At the r²SCAN level, Mo₄Ir₅Zn intermetallic (P4/mmm, No. 123) shows a N(EF) of 0.47 per eV per atom. According to HSE06, SrCa2F7 (C2/m) has a computed energy band gap of 2.85 eV.